Calculated properties

crystal	symmetry	case	functional	result
Ru3Pt	Imm2	biaxial ε_∥ = +0.75%, (001) plane	DFT-PBEsol	density of states N(E) averaged over approximately E_F ± 0.2 eV 1.086 states/eV per atom; average Fermi velocity 3.907 10⁵ m/s; elastic strain energy 3.074 meV/atom; mean in-plane stress σ_∥ (positive = tensile) 4.753 GPa
Na4H3F	Pm-3m	-	DFT-PBE	calculated minimum vertical band gap 4.741 eV